Computed values

* Co/Ti(0001) (single adatom, 3% biaxial tensile strain): DFT (PBEsol) (remark: not checked against measurements; the adatom is metastable, as it's lower once it enters or rearranges the surface; functionals disagree on its spin) hopping diffusion barrier in the easiest direction 0.291 eV